First-principles data

When the Th-Pt-Ga compound ThPtGa (P-62m, #189) is calculated with PBEsol with spin–orbit coupling, the Drude plasma frequency is 2.6 eV, the ⟨v_F²⟩^(1/2) is 0.39 ×10⁶ m/s, the ħω_ln is 10 meV, the Allen–Dynes root-mean-square phonon frequency ω$_{2}$ is 12 meV, the electron-phonon coupling constant λ times mean square phonon energy is 36 meV² and the phonon energy at 50% of the integrated e-ph coupling strength λ is 11 meV.
We ran DFT (r2SCAN) on MgZrBi (P4/nmm) and found that its Drude plasma frequency is 2.9 eV, its ⟨v_F²⟩^(1/2) is 0.59 ×10⁶ m/s, its density of states at the Fermi level for both spins is 0.23 per eV per atom, its electron–phonon coupling constant λ is 0.11, its λ$_{tr}$ is 0.13 and its λ$_{tr}$-weighted median phonon energy is 19 meV.
We ran DFT (r2SCAN) on heazlewoodite-type Ni$_{3}$Se$_{2}$ and found that its Drude plasma frequency is 3.3 eV, its ⟨v_F²⟩^(1/2) is 0.37 ×10⁶ m/s, its density of states at the Fermi level for both spins is 0.44 per eV per atom, its electron–phonon coupling constant λ is 0.15, its λ$_{tr}$ is 0.16 and its λ$_{tr}$-weighted median phonon energy is 21 meV.
When Sc3Ir2PdSn3 (P-62m) is calculated with PBEsol with spin–orbit coupling, the Drude plasma frequency in the a direction is 1.2 eV and the plasma frequency ω$_{p}$ along c is 3.3 eV.
When CGaTi$_{2}$ MAX phase is calculated with DFT (r2SCAN), the Drude plasma frequency is 3.9 eV, the ⟨v_F²⟩^(1/2) is 0.49 ×10⁶ m/s, the density of states at the Fermi level for both spins is 0.32 per eV per atom, the electron–phonon coupling constant λ is 0.19, the λ$_{tr}$ is 0.23 and the λ$_{tr}$-weighted median phonon energy is 31 meV.
When the Sr-Be compound SrBe$_{13}$ (Fm-3c, #226) is calculated with DFT (r2SCAN), the Drude plasma frequency is 2.9 eV, the ⟨v_F²⟩^(1/2) is 0.57 ×10⁶ m/s, the ħω_ln is 53 meV, the Allen–Dynes root-mean-square phonon frequency ω$_{2}$ is 59 meV, the electron-phonon coupling constant λ times mean square phonon energy is 640 meV² and the phonon energy at 50% of the integrated e-ph coupling strength λ is 59 meV.
When scandium indium sulfide (Sc$_{2}$InS) (R-3m, #166) is calculated with DFT (r2SCAN), the Drude plasma frequency is 3.8 eV, the ⟨v_F²⟩^(1/2) is 0.48 ×10⁶ m/s, the ħω_ln is 14 meV, the Allen–Dynes root-mean-square phonon frequency ω$_{2}$ is 21 meV, the electron-phonon coupling constant λ times mean square phonon energy is 150 meV² and the phonon energy at 50% of the integrated e-ph coupling strength λ is 18 meV.
We ran DFT (r2SCAN) on the Sc-Pd-Pt-Zn compound Sc$_{4}$PdPt$_{2}$Zn (R-3m, #166) and found that its Drude plasma frequency in the a direction is 4.9 eV and its plasma frequency ω$_{p}$ along c is 4.5 eV.
We ran DFT (r2SCAN) on BCNiZr (P4/nmm, #129) and found that its Drude plasma frequency is 4.7 eV, its ⟨v_F²⟩^(1/2) is 0.44 ×10⁶ m/s, its density of states at the Fermi level for both spins is 0.48 per eV per atom, its electron–phonon coupling constant λ is 0.58, its λ$_{tr}$ is 0.64 and its λ$_{tr}$-weighted median phonon energy is 27 meV.
When NSi$_{3}$Zr$_{5}$ (P6$_{3}$/mcm, #193) is calculated with DFT (r2SCAN), the Drude plasma frequency is 2.7 eV, the ⟨v_F²⟩^(1/2) is 0.38 ×10⁶ m/s, the density of states at the Fermi level for both spins is 0.32 per eV per atom, the electron–phonon coupling constant λ is 0.45, the λ$_{tr}$ is 0.45 and the λ$_{tr}$-weighted median phonon energy is 16 meV.
When calcium antimonide (CaSb$_{2}$) (P2$_{1}$/m, #11) is calculated with PBEsol with spin–orbit coupling, the Drude plasma frequency in the a direction is 5.6 eV, the ħω_p,b is 1.8 eV and the plasma frequency ω$_{p}$ along c is 4.9 eV.
We ran DFT (r2SCAN) on spinel Co$_{2}$CuS$_{4}$ and found that its Drude plasma frequency is 2.6 eV, its ⟨v_F²⟩^(1/2) is 0.24 ×10⁶ m/s, its density of states at the Fermi level for both spins is 0.63 per eV per atom, its electron–phonon coupling constant λ is 0.53, its λ$_{tr}$ is 0.55 and its λ$_{tr}$-weighted median phonon energy is 25 meV.